First-principles data

## amorphous HfO$_{2}$ on an amorphous Al$_{2}$O$_{3}$ substrate, Hf atom (bonded to 1 H at 1.90 Å and 7 O at 2.00 to 2.73 Å; bonded to the added H; 1.1 Å into the amorphous HfO2 from the interface) at interstitial H (charge -1; 0.1 Å into the amorphous HfO2 from the interface) in a stack
r2SCAN ΔSCF on HSE06 geometries results
remark: atoms' shifts narrowly missed their lab check; one small model of the interface; includes a wider rearrangement of the stack; the frozen core made Hf's shifts 21% too large in test molecules
Hf 4f CLS vs. mean BE inside defect-free a-HfO$_{2}$: -0.18 eV

## gaseous AlEt, name: ethylaluminium
ωB97X-D3(BJ) results
E$_{ZPE}$: 1.722 eV
lowest harmonic vibrational wavenumber: 133 cm-1
highest harmonic frequency: 3102 cm-1